Simulation summary

amorphous mixed oxide of indium, gallium and zinc in the atomic proportions 4:1:1, In atom (bonded to 6 O; to 5 O without the defect; 3.60 Å from the defect) at an O vacancy (charge +2; the missing O was bonded to 2 In, 1 Ga and 1 Zn; nearest metals Ga at 2.3 Å, In at 2.3 Å, In at 2.5 Å, Zn at 2.7 Å and In at 3.6 Å) / r²SCAN (remark: such values missed their lab check, which had only other elements; a learned potential made the glass; includes a lasting rearrangement of the glass) / ¹¹⁵In quadrupolar coupling constant C_Q -170 MHz / EFG asymmetry parameter η 0.84
amorphous mixed oxide of indium, gallium and zinc in the atomic proportions 4:2:3, In atom (bonded to 6 O at 2.11 to 2.34 Å), defect-free, quenched sample 3 / r²SCAN (remark: such values missed their lab check, which had only other elements; a learned potential made the glass) / ¹¹⁵In quadrupolar coupling constant C_Q -226 MHz / EFG asymmetry parameter η 0.66
amorphous In-Ga-Zn oxide (In:Ga:Zn = 2:1:1), In atom (bonded to 6 O at 2.08 to 2.41 Å), defect-free, quenched sample 2 / r²SCAN (remark: such values missed their lab check, which had only other elements; a learned potential made the glass) / ¹¹⁵In quadrupolar coupling constant C_Q -246 MHz / EFG asymmetry parameter η 0.74
low-density amorphous InGaZnO$_4$ (5.53 g/cm³), In atom (bonded to 4 O and 1 H; to 4 O without the defect; 1.89 Å from the defect) at an O vacancy holding two H (charge 0; as two H on metals; the missing O was bonded to 1 In, 1 Ga and 1 Zn; nearest metals Zn at 2.6 Å, In at 2.6 Å, Ga at 2.7 Å, Zn at 2.9 Å and Zn at 3.2 Å) / HSE06 on r2SCAN geometries (remark: such values missed their lab check, which had only other elements; a learned potential made the glass) / ¹¹⁵In quadrupolar coupling constant C_Q -244 MHz
amorphous mixed oxide of indium, gallium and zinc in the atomic proportions 3:1:1, In atom (bonded to 5 O and 1 H; to 6 O without the defect; 1.93 Å from the defect) at an O vacancy holding two H (charge 0; as two H on metals; the missing O was bonded to 2 In and 2 Zn; nearest metals Zn at 1.9 Å, In at 2.2 Å, Zn at 2.5 Å, In at 2.5 Å and Zn at 3.0 Å) / LAK on r2SCAN geometries (remark: such values missed their lab check, which had only other elements; a learned potential made the glass) / ¹¹⁵In quadrupolar coupling constant C_Q -135 MHz
non-crystalline In$_2$O$_3$, In atom (bonded to 4 O; to 5 O without the defect; 3.34 Å from the defect) at an O vacancy (charge +2; the missing O was bonded to 3 In; nearest metals In at 2.1 Å, In at 2.5 Å, In at 3.3 Å, In at 3.4 Å and In at 3.5 Å) / HSE06 on r2SCAN geometries (remark: such values missed their lab check, which had only other elements; a learned potential made the glass; includes a lasting rearrangement of the glass) / ¹¹⁵In quadrupolar coupling constant C_Q 214 MHz
amorphous mixed oxide of indium, gallium and zinc in the atomic proportions 1:1:4, In atom (bonded to 5 O; 2.47 Å from the defect) at interstitial H (charge +1; as a hydroxyl; nearest metals In at 2.5 Å, Zn at 2.5 Å, Zn at 2.5 Å, Zn at 2.7 Å and In at 2.8 Å) / HSE06 on r2SCAN geometries (remark: such values missed their lab check, which had only other elements; a learned potential made the glass; includes a lasting rearrangement of the glass) / ¹¹⁵In quadrupolar coupling constant C_Q 226 MHz
amorphous ternary oxide containing indium and zinc in a mole ratio of 1 to 2, In atom (bonded to 5 O at 2.04 to 2.26 Å), defect-free, quenched sample 1 / HSE06 on r2SCAN geometries (remark: such values missed their lab check, which had only other elements; a learned potential made the glass) / ¹¹⁵In quadrupolar coupling constant C_Q -251 MHz
amorphous mixed oxide of indium, gallium and zinc in the atomic proportions 2:1:2, In atom (neighbours O at 2.09, 2.11, 2.12, 2.19 and 2.24 Å; nearest metal Ga at 3.25 Å; 2.36 Å from the defect) at an O vacancy (charge +2; the missing O was bonded to 2 In, 1 Ga and 1 Zn; nearest metals Zn at 2.0 Å, Ga at 2.4 Å, In at 2.4 Å, In at 2.4 Å and Zn at 3.2 Å) / r²SCAN (remark: such values missed their lab check, which had only other elements; a learned potential made the glass; includes a lasting rearrangement of the glass) / ¹¹⁵In quadrupolar coupling constant C_Q 229 MHz / EFG asymmetry parameter η 0.27
amorphous ternary oxide containing indium and zinc in a mole ratio of 1 to 1, In atom (bonded to 5 O; to 6 O without the defect; 2.73 Å from the defect) at an O vacancy (charge +2; the missing O was bonded to 4 In; nearest metals In at 1.8 Å, In at 2.3 Å, In at 2.7 Å, In at 2.7 Å and In at 3.4 Å) / LAK on r2SCAN geometries (remark: such values missed their lab check, which had only other elements; a learned potential made the glass; the structure isn't a minimum in HSE06; includes a lasting rearrangement of the glass) / ¹¹⁵In quadrupolar coupling constant C_Q 295 MHz
amorphous mixed oxide of indium, gallium and zinc in the atomic proportions 1:2:1, In atom (bonded to 5 O; 2.65 Å from the defect) at interstitial H (charge -1; as a hydroxyl; nearest metals Zn at 2.3 Å, Zn at 2.4 Å, Ga at 2.5 Å, In at 2.7 Å and In at 3.0 Å) / HSE06 on r2SCAN geometries (remark: such values missed their lab check, which had only other elements; a learned potential made the glass; metals trap two of the electrons, and in HSE06 such forms are almost never as stable as charge +1; the sign means little, as η is near 1) / ¹¹⁵In quadrupolar coupling constant C_Q -121 MHz
amorphous mixed oxide of indium, gallium and zinc in the atomic proportions 5:1:3, In atom (bonded to 6 O; 3.50 Å from the defect) at interstitial H (charge -1; as a hydroxyl; nearest metals Zn at 2.3 Å, Zn at 2.6 Å, Zn at 2.6 Å, In at 2.7 Å and Ga at 3.0 Å) / LAK on r2SCAN geometries (remark: such values missed their lab check, which had only other elements; a learned potential made the glass; it may ionize in a larger cell; metals trap two of the electrons, and in HSE06 such forms are almost never as stable as charge +1) / ¹¹⁵In quadrupolar coupling constant C_Q -140 MHz
amorphous In-Ga-Zn oxide (In:Ga:Zn = 1:3:6), In atom (bonded to 5 O at 2.11 to 2.24 Å), defect-free, quenched sample 3 / r2SCAN with semicore states (remark: such values missed their lab check, which had only other elements; a learned potential made the glass; the sign means little, as η is near 1) / ¹¹⁵In quadrupolar coupling constant C_Q -189 MHz
amorphous mixed oxide of indium, gallium and zinc in the atomic proportions 10:1:1, In atom (neighbours O at 2.10, 2.16, 2.17 and 2.36 Å; H at 1.85 Å; nearest metal Zn at 2.96 Å; 1.85 Å from the defect) at an O vacancy holding one H (charge -1; as H on metal; the missing O was bonded to 3 In and 1 Zn; nearest metals In at 1.7 Å, In at 2.0 Å, In at 2.3 Å, In at 3.5 Å and In at 3.9 Å) / LAK on r2SCAN geometries (remark: such values missed their lab check, which had only other elements; a learned potential made the glass; it may ionize in a larger cell; metals trap two of the electrons, and in HSE06 such forms are almost never as stable as charge +1) / ¹¹⁵In quadrupolar coupling constant C_Q -136 MHz / EFG asymmetry parameter η 0.65
amorphous mixed oxide of indium, gallium and zinc in the atomic proportions 3:1:2, In atom (bonded to 5 O at 2.13 to 2.19 Å), defect-free, quenched sample 6 / r²SCAN (remark: such values missed their lab check, which had only other elements; a learned potential made the glass) / ¹¹⁵In quadrupolar coupling constant C_Q 212 MHz / EFG asymmetry parameter η 0.50
amorphous In-Ga-Zn oxide (In:Ga:Zn = 2:2:1), In atom (bonded to 6 O at 2.12 to 2.35 Å), defect-free, quenched sample 3 / LAK on r2SCAN geometries (remark: such values missed their lab check, which had only other elements; a learned potential made the glass) / ¹¹⁵In quadrupolar coupling constant C_Q -164 MHz